Calculated properties

gaseous SiH2(PH3) / PBE0-D3(BJ) / Si-H distance (centre to ligand): 1.526 Å / Si-P distance (centre to ligand): 2.290 Å / intrinsic atomic orbital charge on the central Si: -0.14 e / Bader charge on the central Si: 1.35 e
TS for gas-phase activation of SiH2Cl2 by Co(CO)2(NO) via oxidative addition to form CoH(SiHCl2)(CO)2(NO), on the singlet potential energy surface / ωB97X-D3(BJ) (remark: spin-contaminated) / Si-H distance (breaking bond): 1.57 Å / Si-H Mayer bond order (breaking bond): 0.59 / Co-Si distance (forming bond): 2.45 Å / Co-Si Mayer bond order (forming bond): 0.47 / Co-H distance (forming bond): 1.62 Å / Co-H Mayer bond order (forming bond): 0.35
first intermediate in the aqueous cleavage of the Si-H bond of SiF3-H by F⁻, 3 further explicit waters, etchant at 1 mol/L, associative path; at this point: adduct / B3LYP-D4/C-PCM / Si-H distance (bond to the leaving group): 1.469 Å
gaseous SiH2(NiPr2)⁺, singlet, cation of: (diisopropylamido)dihydridosilicon / ωB97X-D3(BJ) / Si-H distance (center to ligand): 1.467 Å / Si-N distance: 1.633 Å / H-Si-H angle: 121 degrees / smallest H-Si-N angle: 118 degrees / largest H-Si-N angle: 121 degrees